DFT (PBEsol) run on Rb2AuCl (R-3m) finished: mean atomic volume = 37.7 Å3/atom